## K1 S3 Sc1 Zn1 (Cmcm, #63)
r²SCAN+rVV10 results
magnetic moment: 0.00 μB per atom

## K2NiF4-type Rb₂MgF₄
DFT (r2SCAN) results
electronic permittivity by r2SCAN: 2.08

## rhombohedral perovskite barium titanium oxide
HSE06+D3 results
formation energy: -3.35 eV per atom
expt.: BaTiO3 (P4mm): formation enthalpy = -1653 kJ/mol (298 K)

## K3HTe (Pm-3m)
DFT (r2SCAN) results
hole mass in the heaviest direction: 1.51 mₑ
holes' distance to the next band at their edge: 0.00 eV
electrons' least distance to the next band, among the states near their edge: 0.00 eV
holes' least distance to the next band, among the states near their edge: 0.00 eV
complexity factor of the holes: 6.1

## Al12 W1 (Im-3, #204)
DFT (r2SCAN) results
formation energy: -0.07 eV per atom

## Ag1 Cs2 F6 Ga1 (Fm-3m, #225)
hybrid DFT (HSE06) results
calculated least direct gap: 4.86 eV

## As1 In3 Se3 (R3m, #160)
r²SCAN+rVV10 results
hole mass in the heaviest direction: 1.87 mₑ
holes' distance to the next band at their edge: 0.36 eV
electrons' least distance to the next band, among the states near their edge: 1.03 eV
holes' least distance to the next band, among the states near their edge: 0.24 eV

## H3 Na1 Se2 (Cc, #9)
rev-vdW-DF2 results
magnetic moment: 0.00 μB per atom

## tantalum dihydride (P6₃mc, #186)
DFT (r2SCAN) results
density: 13.19 g/cm³
energy above competing phases: -7 meV/atom
states at Fermi level: 0.21 per eV per atom

## silver tetrachloroaurate (C2/c, #15)
HSE06+D3 results
formation energy: -0.45 eV per atom

## Ag1 As1 Hg2 I2 (I-42d, #122)
r²SCAN+D4, averaged at 300 K results
mean hole mass: 0.89 mₑ

## γ-tellurium(IV) oxide
DFT (r2SCAN) results
density: 5.57 g/cm³
energy above competing phases: -64 meV/atom
cohesive energy: 3.71 eV/atom
expt.: TeO2 (P41212): cohesive energy = 3.57 eV per atom (heats of formation); TeO2 (paratellurite, P41212): density = 6 g/cm³ (293 K)

## Cs1 O4 Sn1 V1 (P3m1, #156), gap: G0W0
the Bethe-Salpeter equation (on r²SCAN's bands) results
binding energy of the lowest singlet exciton by the Bethe-Salpeter equation: 1.509 eV
height of the first bright exciton above the lowest singlet: 35 meV
separation of the lowest singlet from the first that isn't dark: 35 meV
total oscillator strength of the first bright exciton: 0.25 per nm³
best-polarised oscillator strength of the first bright exciton: 0.4 per nm³
height of the lowest singlet exciton above the lowest triplet: 434.4 meV

## RhNbO4 (I-4m2)
vdW-DF-cx results
formation energy: -1.79 eV per atom

## Hf1 Pb1 S3 (R3c, #161)
r²SCAN+rVV10 results
static dielectric constant: 47.1

## Ca1 Li1 O4 V1 (Imma, #74)
r²SCAN, of the electrons alone results
refractive index: 1.862
birefringence: 0.052

## Ag1 Ga1 S4 Sn1 (I-4, #82)
DFT (r2SCAN) results
density: 4.19 g/cm³
energy above competing phases: 28 meV/atom
cohesive energy: 3.51 eV/atom

## Cd1 Li2 Th1 (Fm-3m, #225)
DFT (r2SCAN) results
calculated band gap: 0.00 eV

## In2 Pd3 Sr1 (P6mm, #183)
DFT (r2SCAN) results
calculated band gap: 0.00 eV

## Cl6 Na1 Rb1 Te1 (P312, #149)
r²SCAN+rVV10 results
density: 2.58 g/cm³
energy above competing phases: 42 meV/atom
cohesive energy: 2.81 eV/atom

## ScVB4 (Cmmm)
DFT (r2SCAN) results
formation energy: -0.80 eV per atom

## ScO(OH)·H₂O (P2₁, #4), element: O
DFT (r2SCAN) results
mean screening shift of O 1s: 2.69 eV

## K1 O4 Pd2 Rb3 (Pmm2, #25)
DFT (r2SCAN) results
magnetic moment: 0.00 μB per atom

## B1 Rb1 S2 (R3m, #160)
r²SCAN+rVV10 results
density: 2.34 g/cm³
energy above competing phases: 95 meV/atom
cohesive energy: 4.24 eV/atom